Computed values

With r²SCAN+U, we obtain for CeFe2GeO6 in C2/m a nearest neighbours (Ge–O) of 1.87 Å, a nearest neighbours (Fe–O) of 1.94 Å and a nearest neighbours (Ce–O) of 2.22 Å. Calculations on CaAu10Zn2 in Fmmm with r2SCAN yield a quadrupole coupling size (Zn) of 12.9 MHz and a highest NQR line (Zn) of 3.79 MHz. Calculations on Y3Au3Sb4 in I-43d with HSE06 yield a calculated band gap of 0.97 eV. Calculations on HfPd6Zn5 in Cmmm with r2SCAN yield a unscreened plasma energy of free electrons of 4.67 eV, a least unscreened plasma energy over polarisations of 2.89 eV, a lowest plasmon of 11.67 eV, a sunlight absorbed by an opaque piece of 41 %, a daylight through a 10 nm film of 24 % and a width of hyperbolic range of 0.00 eV. With r²SCAN+rVV10, we obtain for C24H36N2NiO8 in P1 an effective density of valence states at 300 K of 5.6e+20 per cm³, a distance to the next valence band of its spin of 0.60 eV and a distance to the valence top of the other spin of 0.56 eV. With r²SCAN+rVV10, we obtain for ordered Ba0.75Sr0.25S in Cmmm an electrons per atom (filled shells, Ba 5p) of 6.0, a band centre from the valence band top (filled shells, Ba 5p) of -11.50 eV, an electrons per atom (filled shells, S 3p) of 5.5 and a band centre from the valence band top (filled shells, S 3p) of -0.84 eV. With r2SCAN, we obtain for IrZn in C2/m a states at the Fermi level of 0.26 per eV per atom. Calculations on AuBi2La in P4/nmm with r²SCAN+rVV10 yield an interband ε2 (3 eV) of 14 and an interband ε2 (5 eV) of 6.5. With r2SCAN, we obtain for SiSn2Ti6 in P-62m (remark: metallic, and in good metals electrons carry most of the heat) an electronic thermal conductivity by Wiedemann Franz at 300 K of 18 W/(m K), a bulk over shear modulus of 1.93, a longitudinal sound speed of 6.00 km/s, a transverse sound speed of 3.32 km/s, a mean sound speed of 3.70 km/s, a Debye temperature of 421 K and a minimum lattice thermal conductivity of 1.0 W/(m K). With r2SCAN, we obtain for Sn3Y in Cmcm a width of hyperbolic range of 0.00 eV and a mean interband ε2 from 800 to 2500 nm of 46. Calculations on AgRh4Y in F-43m with r2SCAN yield a permittivity at 633 nm (ε1) of -10 and a permittivity at 633 nm (ε2) of 17. With r2SCAN, we obtain for lutetium oxycarbonate (Lu2O2(CO3)) in Cmcm a hole mass (along c) of 1.2 m_e, a hole mass (along b) of 2.0 m_e and a hole mass (along a) of 4.0 m_e. With r²SCAN+rVV10, we obtain for Sr3As in R-3m a formation energy of -0.75 eV/atom. Calculations on Ni8GeSi7 in P-1 with r2SCAN yield a field gradient Vzz (Ge) of 5.06 ×10²¹ V/m², a field gradient's asymmetry (Ge) of 0.74, a quadrupole coupling size (Ge) of 24.0 MHz and a highest NQR line (Ge) of 3.81 MHz. With r2SCAN, we obtain for CrNa3Sc3Se8 in R-3m a mean Bader charge (Na) of 0.86 e, a mean Bader charge (Sc) of 1.80 e, a mean Bader charge (Cr) of 1.28 e and a mean Bader charge (Se) of -1.16 e. With r2SCAN, we obtain for nickel monosilicide (NiSi) in Pmmn an electrons per atom (filled shells, Ni 3d) of 8.9, a band centre from the Fermi level (filled shells, Ni 3d) of -3.08 eV, an electrons per atom (filled shells, Si 3p) of 2.9 and a band centre from the Fermi level (filled shells, Si 3p) of -5.49 eV. Calculations on Ag14AuZn in Amm2 with r2SCAN yield a resistivity times mean free path along worst axis of 14.1 ×10⁻¹⁶ Ω m². With r2SCAN, we obtain for Ga10La2Zn in I4/mmm (remark: metallic, and in good metals electrons carry most of the heat) a bulk over shear modulus of 2.79, a longitudinal sound speed of 4.01 km/s, a transverse sound speed of 1.97 km/s, a mean sound speed of 2.22 km/s, a Debye temperature of 244 K and a minimum lattice thermal conductivity of 0.60 W/(m K). With r²SCAN+U, we obtain for LaCr2CmO6 in Pmc21 a mean Bader basin volume (La) of 17.1 Å³, a mean Bader basin volume (Cr) of 7.4 Å³, a mean Bader basin volume (Cm) of 16.2 Å³ and a mean Bader basin volume (O) of 11.4 Å³. Calculations on the 151Eu Mössbauer spectrum of EuSi(PO4)2 in C2/m with r2SCAN yield an isomer shift against EuF3 (Eu) of -15.9 mm/s, a quadrupole coupling (Eu) of -18.28 mm/s, a field gradient Vzz (Eu) of -14.5 ×10²¹ V/m² and a field gradient's asymmetry (Eu) of 0.16. Calculations on AsBi3S6 in Cmc21 with r²SCAN+rVV10 yield a mean Bader charge (Bi) of 1.41 e, a mean Bader charge (As) of 0.90 e and a mean Bader charge (S) of -0.86 e. With HSE06, we obtain for F5Fr2Ni in P4/mmm a calculated band gap of 3.61 eV. With r²SCAN+U, we obtain for Ac2NiCoO6 in R-3 an electrons per atom (filled shells, Ac 5f) of 0.4, a band centre from the valence band top (filled shells, Ac 5f) of -2.81 eV, an electrons per atom (filled shells, O 2p) of 4.8 and a band centre from the valence band top (filled shells, O 2p) of -2.70 eV. Calculations on NbVRu2Sb2 in Pm with r2SCAN yield an electron mass (normal to the ab plane) of 0.46 m_e, an electron mass (along b) of 0.50 m_e and an electron mass (along a) of 0.51 m_e. With r²SCAN+rVV10, we obtain for BaAgTe2S4 in I-42m a states at Fermi level with spin-orbit coupling of 0.28 per eV per atom. With r2SCAN, we obtain for Mg2PdSi in P63/mmc a volume of 17.1 Å³/atom. With r2SCAN, we obtain for BS3Se4Y8 in R-3m an elastic constant (C11) of 157 GPa, an elastic constant (C12) of 41.7 GPa, an elastic constant (C13) of 57.8 GPa, an elastic constant (C33) of 143 GPa, an elastic constant (C44) of 69.3 GPa and an elastic constant (C14) of -21.2 GPa. With r2SCAN, we obtain for Ba3In4Mg7 in C2/m a plasma frequency of 2.86 eV, a rms Fermi velocity of 4.18 ×10⁵ m/s, a resistivity times mean free path of 26.8 ×10⁻¹⁶ Ω m², a lowest plasma frequency of 2.44 eV, a highest plasma frequency of 3.38 eV and a resistivity times mean free path along best axis of 19.0 ×10⁻¹⁶ Ω m². Calculations on BiCaO6Sr2 in C2/m with r2SCAN yield a mean Bader charge (Sr) of 1.63 e, a mean Bader charge (Ca) of 1.58 e, a mean Bader charge (Bi) of 2.61 e and a mean Bader charge (O) of -1.24 e. With r2SCAN, we obtain for In6LaMg in P4/mmm a mean interband ε2 from 800 to 2500 nm of 71. Calculations on Tc2O3F3 in R-3 with r2SCAN yield a mean Bader basin volume (Tc) of 10.4 Å³, a mean Bader basin volume (O) of 14.2 Å³ and a mean Bader basin volume (F) of 14.0 Å³. Calculations on Sr(XeF2)3(PF6)2 in C2/m with r²SCAN + SOC yield a valence spin splitting of 0.00 meV, a valence spin splitting coefficient α of 0.00 eV Å, a conduction spin splitting of 0.00 meV and a conduction spin splitting coefficient α of 0.00 eV Å.